First-principles data

- monoclinic BaPbSe2 in C2/c: G0W0@r2SCAN (with r2SCAN's spin-orbit coupling added) calculated least direct gap by G0W0 with spin-orbit coupling 2.15 eV, calculated excess of the least direct gap over the band gap by G0W0 with spin-orbit coupling 0.00 eV
- orthorhombic GeHfSi in Cmcm: r2SCAN meta-GGA volume 17.0 Å³ per atom